Calculated properties

Q: What does SevenNet-l3i5 (machine-learned potential) give for orthorhombic AgCNSe in Pnnm, orthorhombic?
A: The V/N is 24.1 Å3/atom.